First-principles data

Mg4Ni2PdCu (No. 12) was studied in MACE-MPA-0 (machine-learned potential), where its enthalpy of mixing ΔH_mix from the R-3m end members Mg4Pd3Cu and Mg4Ni3Cu equals 6.807 meV per atom.